At the rMGGAC level, Ta7Cu6 (R-3m) (+1.5% biaxial strain in the (0001) plane) shows an electronic DOS in a window of about ±0.4 eV centered on the Fermi energy of 0.753 states/eV per atom. According to DFT-LDA, H2Hg2O3 (No. 164) has an electronic DOS in a window of about ±0.2 eV centered on the Fermi energy of 0.285 states/eV per atom, an elastic constant C11 of 112.5 GPa, an elastic constant C12 of 72.62 GPa, an elastic constant C13 of 53.79 GPa, an elastic constant C33 of 107.7 GPa and an elastic constant C44 of -1.34 GPa. At the DFT-LDA level, SiSn (No. 82) ((001) plane strained biaxially by -1.6%) shows an electron effective mass of 0.25 m0. According to DFT-LDA, Cd2PbSeTe2 (No. 156) (remark: doubtful: the gap is so narrow that the bands may be inverted) has a hole effective mass mh* harmonically averaged over directions of 0.261 m0. At the HSE06 hybrid DFT level, Cs2Hg2S3 (C2/m) shows a formation energy per atom of -0.68 eV atom⁻¹. According to mTASK, RbMg4Sb3 (P4/mmm) (-1% uniaxial strain along [001]) has an electron effective mass of 0.40 m0. According to r2SCAN meta-GGA, V2Ni3Pd3 (Fmmm) has a formation energy per atom of -0.15 eV atom⁻¹. According to HSE06+D3(BJ), TiSnTaS6 (P3m1) has a formation energy per atom of -1.12 eV atom⁻¹. According to DFT (PBEsol), Rh3Ca2P (No. 166) has a calculated band gap of 0.00 eV. According to DFT (PBEsol), Bi4Ga4CdSe (No. 160) (under an applied pressure of 4 GPa) has a calculated band gap of 0.00 eV. At the DFT-LDA level, Zn2OCl2 (No. 70) (+1.5% [001] uniaxial strain) shows a hole effective mass mh* harmonically averaged over directions of 1.450 m0. According to GW (G₀W₀@r2SCAN), Na2CdGeSe3Te (Cm) has a calculated band gap of 1.93 eV.